crystal  symmetry  functional  result
AuIr$_{2}$Cr$_{3}$Zr$_{6}$  Cmmm  HSE06  DOS within ~0.4 eV of E$_{F}$ 0.580 states/eV per atom; spin polarisation near the Fermi level -29.22 %; largest on-site spin moment 3.368 μB
TaTi$_{3}$Se$_{6}$Te$_{2}$  P2/m  MS-B86bl  DOS within ~0.4 eV of E$_{F}$ 0.418 states/eV per atom